Simulation summary

Calculations on thermal ALD of Rh on Rh(111) from Rh(MeCp)(chd), then H2 (doses: 10 Pa for 2 s then 100 Pa for 10 s, with 5 s purges, chd: 1,3-cyclohexadiene) with a mean-field microkinetic model on r2SCAN+rVV10//rev-vdW-DF2 (worse than guessing on published processes) (remark: this model missed its lab check; the model has no sink for the precursor's carbon, so any that stays limits growth; the slab's lower magnetic state isn't used; no growth of Rh, with solid C favoured; that may be false, as this functional puts deposition too far uphill) yield a net Rh loading per cycle at T = 200 °C of 0.00 atoms/nm².